Simulation summary

Q: What does DFT (r2SCAN) give for La3Y3Si4 in Amm2?
A: The atomic volume is 25.6 Å^3/atom.

Task: estimate the DFT (r2SCAN) result for Y3Pd12Cu intermetallic in P4/mmm.
Answer: atomic volume 16.4 Å^3/atom

Q: What does DFT (r2SCAN) give for BaZnSn2 intermetallic in Cmcm?
A: The atomic volume is 29.2 Å^3/atom.

Task: estimate the DFT (r2SCAN) result for the yttrium neptunium plutonium oxide Y2NpPuO8 in Pmmm.
Answer: atomic volume 12.6 Å^3/atom